{"formula": "In4HfSc", "sg": "F-43m", "xc": "DFT (r2SCAN)", "volume per atom [Å³ per atom]": 22.5}
{"formula": "Al3Co2Ti3", "sg": "P-62m", "xc": "PET-OMat-S (machine-learned potential)", "elastic stiffness coefficient c44 [GPa]": 72.84, "Hill-averaged Poisson ratio": 0.277, "longitudinal wave speed cL in a polycrystal [km/s]": 6.719, "transverse wave speed cT in a polycrystalline solid [km/s]": 3.730, "Debye temperature from elastic wave velocities [K]": 505.0}